First-principles data

We ran r2SCAN with HSE06 band edges on P vacancy in BeSnAsP (I212121) and found that its trap level Et − Ev (+/0) is 0.48 eV, its trap depth Ec − Et (+/0) is 0.90 eV, its trap level Et − Ev (0/−) is 0.85 eV and its trap depth Ec − Et (0/−) is 0.52 eV.